LAK with a full core hole on r2SCAN geometries gives an O atom (neighbours In at 2.12 Å (which has 4 O), Ga at 2.12 Å (6 O), In at 2.13 Å (6 O), In at 2.42 Å (6 O); 2.21 Å from the defect) at an O vacancy (charge +2; the missing O was bonded to 3 In and 1 Ga; nearest metals In at 2.1 Å, Ga at 2.3 Å, In at 2.5 Å, In at 3.0 Å and Ga at 3.3 Å) in amorphous InGaZnO4 (remark: such values missed their lab check; a learned potential made the glass; includes a lasting rearrangement of the glass) a shift in the O K-edge absorption threshold with respect to the same atom without the defect of -0.27 eV and a defect-induced shift of the same atom's O K-edge absorption centroid of -0.37 eV.